DFT results

(010) Ga3As2Sb surface in Imm2, orthorhombic, 12.6 Å thick film
functional: GGA-PBE
calculated Eg^dir: 0.572 eV